Computed values

When InTaO4 (space group Pbcn) is calculated with r2SCAN shifted to the HSE06 gap, the direct-transition absorption onset at α = 1 × 10⁴ cm⁻¹ is 5.08 eV, the calculated E_onset − Eg is 0.31 eV, the direct-transition absorption onset at α = 10 × 10⁴ cm⁻¹ is 5.27 eV, the direct absorption coefficient at 589 nm is 0.00 per μm and the limiting efficiency of a 0.5-micrometre-thick solar cell based on the direct absorption spectrum is 0.0 %.